First-principles data

| Compound | Symmetry | Case | experimental value | Method | Remark | Result |
|---|---|---|---|---|---|---|
| Mo4NbNi | Cmmm | - | - | DFT-HSE06 | - | bulk elastic modulus 239 GPa |
| Cl7IMo2O2 | P1 | at 0.5 GPa | - | rev-vdW-DF2 | - | calculated smallest valence-to-conduction band gap at the same k-point 0.585 eV |
| Al5Ti6V | P2/m | - | - | r²SCAN+rVV10 | doubtful: it includes the strain energy of another functional's geometry | enthalpy of formation -0.4 eV atom⁻¹ |
| Al8AsN2P4Sb | Fmm2 | - | - | DFT-r2SCAN | - | lattice parameter along the a axis 7.528 Å; b lattice parameter 7.558 Å; unit-cell parameter c 20.76 Å; crystallographic density D_x 3.174 g cm⁻³; ⟨d_NN⟩ 2.248 Å; d_min(As–first shell) 2.404 Å |
| AsO3Sc | R3m | - | - | DFT-PBEsol | without LO-TO splitting | highest-frequency Γ mode without LO–TO splitting 733 cm-1 |
| BaO6SrTiZr | F-43m | +4.5% uniaxial strain along [001], other dimensions held | - | DFT-HSE06 | - | calculated smallest valence-to-conduction band gap at the same k-point 3.675 eV |
| Ag2O4Sc | I4_1/a | -1% biaxial strain in the (001) plane | - | DFT-r2SCAN | - | cell volume per atom 11 Å³/atom |
| Co4In3Sn3 | P2/c | - | - | PET-OMat-S (machine-learned potential) | - | bulk elastic modulus 104 GPa |
| AlAsO4 | C222_1 | - | - | DFT-PBEsol | - | calculated smallest valence-to-conduction band gap at the same k-point 3.956 eV |
| AgPd2Zn | Fm-3m | - | - | DFT-PBEsol | - | enthalpy of formation -0.3 eV atom⁻¹ |
| AlCu2FeO4 | P312 | - | - | rigid-ion Morse (force field) | - | cell volume per atom 10 Å³/atom |
| MgPb2Se4Zn | I-4 | - | - | DFT-PBEsol | - | enthalpy of formation -0.6 eV atom⁻¹ |
| NaAgSe | Cmme | - | - | DFT-PBEsol | - | calculated VBM–CBM gap 1.8 eV |
| indium β-alumina (Al11InO17) | - | +2% biaxial strain in the (10-10) plane, other dimensions held | - | DFT-PBEsol | without LO-TO splitting | highest-frequency Γ mode without LO–TO splitting 927 cm-1 |
| Sc3InSe3S3 | R3 | - | - | DFT-r2SCAN | - | calculated VBM–CBM gap 1.4 eV |
| ZrFeGa5 | P4/mmm | - | - | DFT-PBEsol | - | enthalpy of formation -0.4 eV atom⁻¹ |
| GeS4Sc2 | C2/m | - | - | DFT-PBEsol | - | harmonic mean of the directional hole effective masses 0.666 m₀ |
| CaRh2S6 | P-31m | - | - | PET-OMAD-S (machine-learned potential) | - | cell volume per atom 18 Å³/atom |
| rutile O2Sn | - | +3% biaxial strain in the (100) plane, other dimensions held | unstrained O2Sn (P42/mnm): electron mass 0.3 m_e (density-of-states) | DFT-r2SCAN | - | electron effective mass m* 0.18 m₀ |
| C8H4N2S2 | P21/c | at 4.5 GPa | - | HSE06+D3 | - | calculated smallest valence-to-conduction band gap at the same k-point 3.596 eV; harmonic mean of the directional hole effective masses 1.727 m₀ |
| Ca5In | C2/m | - | - | DFT-HSE06 | - | cell volume per atom 38 Å³/atom |
| scheelite-type F4LiLu | - | started as I41/a | - | DFT-PBEsol | - | enthalpy of formation -3.7 eV atom⁻¹ |
| C12H10AgN12 | P-1 | - | - | rVV10 | - | near-Fermi-level density of states (DOS, window half-width ≈ 0.4 eV) 0.082 states/eV per atom |
| Fe8Ni3Pd2Rh3 | Amm2 | - | - | DFT-PBEsol | - | crystallographic density D_x 9.800 g cm⁻³; ⟨d_NN⟩ 2.525 Å; lattice parameter along the a axis 2.606 Å; b lattice parameter 5.199 Å; unit-cell parameter c 28.62 Å; avg. NN distance at the Pd site (12 neighbors) 2.606 Å |